DFT results

At the HSEsol level, Rb2BaCa2ThO6 (space group C2/m) shows a net magnetization of 0.00 μB per atom.